Task: estimate the r²SCAN+rVV10 result for rhombohedral UBa₃TlS₆ (R3̄c).
Answer: m* of holes parallel to the (001) plane 14 m₀ and hole effective mass along the c axis 1.2 m₀